* rhombohedral Ir$_{8}$LaSr$_{3}$ (space group #160): r2SCAN plasma frequency 3.22 eV, Fermi velocity v$_{F}$ (rms) 3.31 ×10⁵ m/s, ρ$_{0}$ × λ 18.3 ×10⁻¹⁶ Ω m², smallest intraband plasma frequency 3.02 eV, max. plasma freq. 3.31 eV, resistivity × MFP along the best axis 17.7 ×10⁻¹⁶ Ω m²